With r2SCANh, we obtain for triclinic Cu₂CdGeSeS₃ in P1, No. 1 a mean atomic volume of 21 Å³/atom. With r2SCAN+D3(BJ), we obtain for rhombohedral zinc telluride in R3̄m, No. 166 a theoretical density of 5.763 g cm⁻³, a mean distance to the closest neighbouring atom of 2.641 Å, an a-axis length of 4.275 Å and a mean bond length between the Zn site and its 4 nearest neighbours of 2.677 Å. Experimentally, ZnTe (F-43m) has a density of 5.51 g/cm³ (300 K). Calculations on rhombohedral LaScSe₂ in R3m, No. 160 with r2SCAN meta-GGA yield a ΔH_f of -2.0 eV atom⁻¹. Calculations on tetragonal PtNi₄ in I4/m, No. 87 with GGA-PBEsol yield a near-Fermi-level density of states (DOS, window half-width ≈ 0.4 eV) of 1.470 states/eV per atom, a spin polarisation of the electronic states near the Fermi level of -55.77 % and a highest spin magnetic moment among all atomic sites of 0.672 Bohr magnetons. Calculations on orthorhombic In₃AlAs₂Sb₂ in Cmm2, No. 35 with GGA-PBEsol (remark: without LO-TO splitting) yield a maximum zone-center phonon frequency (no LO-TO splitting) of 307 cm-1. With HSE06 hybrid DFT, we obtain for orthorhombic Zr₃Co₄Ge₄ in Immm, No. 71 ((001)-plane biaxial strain: -1.6%) a near-Fermi-level density of states (DOS, window half-width ≈ 0.4 eV) of 0.379 states/eV per atom, a strain energy E_s of 9.095 meV/atom and an average in-plane stress (σ_xx + σ_yy)/2 (tensile > 0) of -6.441 GPa. With PET-OMAD-S+D3(BJ) (machine-learned potential), we obtain for tetradymite-type Sb₂SeTe₂ (+4.5% [11̄00]/[0001] shear strain) a lowest zone-center optical phonon frequency (negative if imaginary) of 45.69 cm-1. With r2SCAN meta-GGA, we obtain for rhombohedral K₂RbBiF₆ in R3, No. 146 ((112̄0)-plane biaxial strain: +2%) a lowest zone-center optical phonon frequency (negative if imaginary) of 77.79 cm-1, a mean electronic dielectric constant ε_∞ of 2.092 and a mean long-wavelength refractive index of 1.446. With HSE03, we obtain for CdSn3Se4 in P4/mmm (+4.5% shear strain between [100] and [001]) a calculated electronic band gap of 0.0 eV. Calculations on trigonal Au₂In₂Sb in P3̄m1, No. 164 (-3% uniaxial strain parallel to [112̄0]) with PET-OMAD-S (machine-learned potential) (remark: without LO-TO splitting) yield a maximum zone-center phonon frequency (no LO-TO splitting) of 144 cm-1. Calculations on monoclinic ZrTi₃Au₄Al₄ in C2/m, No. 12 with PET-OMat-S (machine-learned potential) yield a G_VRH of 55.54 GPa, an aggregate Young's modulus Y (VRH) of 144.4 GPa, a maximum zone-centre vibrational frequency of the computational cell of 320.3 cm-1, a Poisson's ratio from the Hill-averaged bulk and shear moduli of 0.300, an aggregate compressional wave velocity V_P of 4.599 km s⁻¹ and a polycrystalline shear wave velocity of 2.457 km s⁻¹. With r2SCAN meta-GGA, we obtain for tetragonal Ti₃Ni₂Ga in P4/mmm, No. 123 an a-axis length of 2.880 Å, a cell parameter along the c axis of 10.20 Å, a theoretical density of 6.487 g cm⁻³, a mean distance to the closest neighbouring atom of 2.608 Å and an avg. distance from Ga to its 12 NNs of 2.822 Å.